Simulation summary

## structurally rearranged, initially clean (001) face of monoclinic ZrO2 that has adsorbed 5.6 HBr molecules per square nanometer, reaction HBr(g) → HBr(surface, split or whole), 1.07 nm² surface cell
HSE06//r2SCAN+rVV10 results
remark: not checked against measurements; a rebuilt layer, which a real surface needn't reach
mean differential reaction energy over the range from zero to this coverage: -1.29 eV
average reaction energy from 2.8 per nm² to this coverage: -0.83 eV

## unsupported (-111) nanosheet comprising 6 cationic layers of m-Hf0.5Zr0.5O2 (P21/c), alternate hafnium and zirconium planes, bare faces, 1 zinc in place of hafnium and 1 oxygen vacancy per 44 Å² cell, dopants in the second cation layer
r2SCAN+rVV10 results
remark: not checked against measurements
average change in bond vectors upon doping, cation layer 1 counted from the surface near the dopants: 0.86 angstrom
average change in bond vectors upon doping, cation layer 2 counted from the surface near the dopants: 0.50 angstrom
average change in bond vectors upon doping, cation layer 3 counted from the surface near the dopants: 0.20 angstrom
average change in bond vectors upon doping, cation layer 4 counted from the surface near the dopants: 0.09 angstrom
average change in bond vectors upon doping, cation layer 5 counted from the surface near the dopants: 0.05 angstrom
average change in bond vectors upon doping, cation layer 6 counted from the surface near the dopants: 0.03 angstrom

## amorphous InGaZnO4 surface carrying 6.9 × 10¹⁴ OH/cm², band of the Hf-Cl stretch of Cl bonded to Hf (one mode per cell) at the reacting site after the step O-H* + O-HfCl3* → (O)2HfCl2* + HCl (earlier: HfCl4 binds at O-H and loses Cl as HCl), cell area 1.2 nm²
rev-vdW-DF2 results
remark: such values missed their lab check in r2SCAN+rVV10; one small patch, and a learned potential made the glass; the product may have lower forms; less sure, as it couples to atoms that were held
harmonic wavenumber: 335 cm⁻¹

## first transition state in the aqueous cleavage of the Si-H bond of Si(CH3)3-H (a cluster model of hydrogen-rich SiC or SiCO) by OH⁻, 3 further explicit waters, etchant at 1 mol/L, associative path; at this point: Si-O forms
ωB97M-V/SMD//B3LYP-D4 results
Si-H Wiberg bond order (bond to the leaving group): 0.74
partial charge on the central Si from IAO population analysis: 1.24 e
IAO partial charge of the leaving hydrogen atom: -0.30 e
Si-O WBO (bond being formed): 0.19

## WCl on the Si-terminated tetragonal WSi2(112) surface at an initial O coverage of 14.5 atoms/nm², surface cell area 1.24 nm²
rev-vdW-DF2 results
remark: the surface itself rearranges; the layer rearranges into a higher form than its reference, and a lower one may exist; the layer has a lower arrangement that the search missed; may include a further rebuilding of the surface
closest W(ads)–Si(surf) contact: 2.59 angstrom
shortest bond between an W atom of the adsorbate and an W atom of the surface: 3.29 angstrom
adsorbate W–Cl bond length: 2.30 angstrom

## thermal atomic layer deposition of rhodium on Rh(211) with rhodium acetylacetonate (Rh(acac)3) followed by O3 and then H2, doses: 10 Pa for 2 s then 100 Pa for 10 s then 100 Pa for 10 s, with 5 s purges, acac: acetylacetonate
a mean-field microkinetic model on RPBE//rev-vdW-DF2 (worse than guessing on published processes) results
remark: this model missed its lab check; every site acts as a step edge in the model; the model has no sink for the precursor's carbon, so any that stays limits growth; saturation is unsure, as dense layers rebuild the surface; no growth of Rh; that may be false, as this functional puts deposition too far uphill
net Rh deposition per ALD cycle at 100 °C: 0.00 atoms/nm²
net Rh deposition per ALD cycle at 200 °C: 0.00 atoms/nm²
net Rh deposition per ALD cycle at 300 °C: 0.00 atoms/nm²

## bare Pt(111), surface Pt atom (bonded to H and 9 Pt; level with the adsorbate-free surface's top heavy atom; one of 2 alike) beside reacted SiH(NMe2)3 (split into C6H18N3Si (on Pt) and H (on Pt)), coverage 0.94 per nm²
r2SCAN+rVV10 results
remark: other products may be lower
Pt–H bond length: 1.87 angstrom
shortest Pt–Pt bond: 2.71 angstrom
upper end of the Pt–Pt bond-length range: 2.90 angstrom

## a shorted capacitor of wurtzite AlN (0001) between Pt(111) electrodes, 8 cation planes thick, fcc Pt strained to fit the film, abrupt single-domain model, with 2/3 N added for each outermost cation at its top interface, polarized toward the top interface
LDA on r2SCAN+rVV10 geometries results
remark: not checked against measurements; an electrode reconstructed
E⊥ in the film (normal to the film plane, negative if opposing P): -1.3 MV/cm

## 2H-AlN, vacancy-Zn pair (V_N–Zn_Al), charge +1, spin 1/2, about Cs symmetry, nucleus: Al with 4 N at 1.88 to 1.91 Å, 2.99 Å from the atom with the most spin, mean of 2 alike
HSE06 results
aluminum-27 nuclear quadrupole coupling eQV_zz/h: -2.87 MHz
asymmetry parameter of the electric-field-gradient (EFG) tensor: 0.86
∫(ρ↑ − ρ↓) dV over the atom's Voronoi cell: 0.003 electrons
net s-electron spin within the atom's projector augmented-wave sphere: 0.001 electrons
Np↑ − Np↓ in the atom's PAW sphere: 0.001 electrons

## amorphous In-Ga-Zn-O (In:Ga:Zn = 2:1:3), O atom (bonded to 3 In and 1 Zn; 4.00 Å from the defect) at interstitial H (charge +1; as a hydroxyl; nearest metals In at 2.5 Å, In at 2.6 Å, Ga at 2.6 Å, Zn at 2.7 Å and In at 2.7 Å)
LAK on r2SCAN geometries results
remark: such values missed their lab check; a learned potential made the glass
¹⁷O quadrupole coupling C_Q (eQV_zz/h): 2.20 MHz

## RhCl(CO)2 adsorbed on Si-terminated MnP-type RhSi(011) (axes b < a < c) precovered with 7.6 CH3 per nm², surface cell area 1.58 nm²
optB88-vdW//rev-vdW-DF2 results
remark: the same calculation in rev-vdW-DF2 missed its lab check on clean surfaces; the surface itself rearranges; the layer rearranges into a higher form than its reference, and a lower one may exist; it may split as it lands; the search may have missed a lower arrangement of the layer
ΔΔE_ads vs. clean surface (positive = weaker binding): 1.60 eV

## bixbyite In2O3 (Ia-3), Ti on In's site next to a vacancy of O, on the In site with 6 O neighbours at a mean 2.19 Å, net spin 1 μB at charge +2 and 0 μB at charge +1, in a metastable form at charge +1
DD-r2SCAN results
remark: a lower state was found; one charge is never the lowest (negative U); the pair isn't bound at some charges
(+/2+) double donor level above the valence band: 3.08 eV
(+/2+) double donor level below the conduction band: 0.44 eV